Q: What does WC give for neutral antisite ruthenium on the tungsten sublattice in RuWTa$_{2}$ (Fm$\bar{3}$m) (32-atom simulation cell, with respect to the elemental phases) (remark: doubtful: it includes the strain energy of another functional's geometry)?
A: The ΔE$_{f}$ is -0.24 eV.

Task: estimate the DFT-PBEsol result for a neutral hafnium-site vacancy in In$_{2}$Hf$_{6}$N (Fm$\bar{3}$m) (36-atom simulation cell, with respect to the elemental phases).
Answer: ΔE$_{f}$ 2.24 eV

Q: What does optPBE-vdW give for a neutral tungsten-site vacancy (next to 7 Nb and 1 W) in W$_{3}$Nb$_{13}$ (Amm2) (32-atom simulation cell, Nb-rich chemical potentials) (remark: doubtful: it includes the strain energy of another functional's geometry)?
A: The ΔE$_{f}$ is 2.61 eV.

Task: estimate the DFT-HSE06 result for a neutral selenium-site vacancy in Zn$_{2}$CdSSe$_{2}$ (I$\bar{4}$m2) (30-atom simulation cell, with respect to the elemental phases) (remark: doubtful: it includes the strain energy of another functional's geometry).
Answer: ΔE$_{f}$ 2.73 eV

Q: What does DFT (LDA) give for a neutral Ba-on-Na antisite (8-fold site) in Na16Ba6N (Im-3m) (46-atom cell, from the pure elements) (remark: doubtful: it includes the strain energy of another functional's geometry)?
A: The ΔE$_{f}$ is 0.13 eV.

Task: estimate the DFT-HSE06 result for a neutral As vacancy (site 3 of 4) in Al8P3As4Sb (Pm) (64-atom cell, from the pure elements).
Answer: ΔE$_{f}$ 4.33 eV

Q: What does rev-vdW-DF2 give for a neutral sodium-site vacancy in IrNaS$_{2}$ (R$\bar{3}$m) (28-atom simulation cell, with respect to the elemental phases) (remark: doubtful: it includes the strain energy of another functional's geometry)?
A: The ΔE$_{f}$ is 1.81 eV.

Task: estimate the SevenNet-l3i5 (machine-learned potential) result for a neutral Li interstitial in Sc2CrH6 (Fm-3m) (36-atom cell, from the pure elements).
Answer: ΔE$_{f}$ -0.25 eV